Simulation summary

Within r2SCAN, the hafnium tungsten oxide HfWO5 (Pmn21) is found to have an electron band mass of 0.76 m0.
CsRbLi4Br6 (C2/m) was studied in PBEsol, where its electron band mass equals 0.35 m0.
GeSiO4 (P63) (uniaxially strained by -1.5% along [0001]) was studied in PBEsol, where its electron band mass equals 0.56 m0.
the gallium aluminum arsenide GaAl2As3 (I-4m2) was studied in PBEsol+D3(BJ) (remark: doubtful), where its electron band mass equals 0.31 m0.